Computed values

With r2SCAN+rVV10, we obtain for Cs2RbAu3Bi2 [R-3m] a mean Bader charge on cesium atoms of 0.71 e, a mean Bader charge on rubidium atoms of 0.80 e, a mean Bader charge on gold atoms of -0.51 e and a mean Bader charge on bismuth atoms of -0.33 e.
With r2SCAN, we obtain for K₂MgMo₂O₈·2H₂O [P1̄, no. 2] a mean Bader charge on potassium atoms of 0.88 e, a mean Bader charge on magnesium atoms of 1.78 e, a mean Bader charge on molybdenum atoms of 2.69 e, a mean Bader charge on oxygen atoms of -1.15 e and a mean Bader charge on hydrogen atoms of 0.64 e.